DFT results

| crystal | symmetry | functional | remark | result |
|---|---|---|---|---|
| GaSnF₄ | C2/m, No. 12 | r2SCAN | - | computed aV (lowest direct gap) 1.05 eV; bulk modulus 23.1 GPa |
| NiV2O6 | C2/m | r2SCAN+U | - | computed aV (lowest direct gap) 1.92 eV; logarithmic derivative of the magnetic moment with respect to volume 0.03; bulk modulus 35.2 GPa |
| Sr₄V₄O₁₁ | Pm, No. 6 | r2SCAN+U | - | computed aV (lowest direct gap) -0.82 eV; logarithmic derivative of the magnetic moment with respect to volume 0.18; bulk modulus 141 GPa |
| strontium selenite (SrSeO₃) | P2₁/c, No. 14 | r2SCAN | - | computed aV (lowest direct gap) -1.53 eV; bulk modulus 49.3 GPa |
| Tl₂SeBr₆ | I4/m, No. 87 | r2SCAN+rVV10 | - | computed aV (lowest direct gap) 1.94 eV; bulk modulus 22.4 GPa |
| Sn3As2Te2S4 | R-3m | r2SCAN+rVV10 | - | computed aV (lowest direct gap) 4.47 eV; bulk modulus 41.9 GPa |
| RhAsS₄ | C2/m, No. 12 | r2SCAN+rVV10 | - | computed aV (lowest direct gap) 3.62 eV; bulk modulus 31.4 GPa |
| BaAl₂As₂O₇ | R32, No. 155 | r2SCAN | - | computed aV (lowest direct gap) 0.04 eV; bulk modulus 66.6 GPa |
| neodymium iodate (Nd(IO₃)₃) | P2₁/c, No. 14 | r2SCAN | 4f levels left out | computed aV (lowest direct gap) 3.50 eV; bulk modulus 35.7 GPa |
| CuSbBO₅ | C2/c, No. 15 | r2SCAN | - | computed aV (lowest direct gap) 0.85 eV; logarithmic derivative of the magnetic moment with respect to volume 0.02; bulk modulus 119 GPa |
| lead ferrocyanide (Pb₂Fe(CN)₆) | P3̄, No. 147 | r2SCAN+rVV10 | - | computed aV (lowest direct gap) -0.20 eV; bulk modulus 20.5 GPa |
| yttrium monoxide (YO) | P3̄m1, No. 164 | r2SCAN+rVV10 | - | computed aV (lowest direct gap) -4.37 eV; bulk modulus 78.0 GPa |